{"compound": "AgCuCdSiS4", "space_group": "I-4", "method": "DFT-PBEsol", "C13 [GPa]": 65.83, "C33 [GPa]": 91.16, "C44 [GPa]": 31.47, "VRH Poisson's ratio": 0.360, "polycrystalline P-wave velocity [km s⁻¹]": 4.890, "polycrystalline transverse sound velocity [km s⁻¹]": 2.286}
{"compound": "Mg2Zn3Se5", "space_group": "R3m", "method": "DFT-PBEsol", "C13 [GPa]": 35.97, "C33 [GPa]": 101.8, "C44 [GPa]": 16.36, "VRH Poisson's ratio": 0.335, "polycrystalline P-wave velocity [km s⁻¹]": 4.361, "polycrystalline transverse sound velocity [km s⁻¹]": 2.172}